Calculated properties

CuAg3Sn2S4Se2 (P1)
functional: PET-OMAD-S (machine-learned potential)
formation energy per atom: -0.2 eV per atom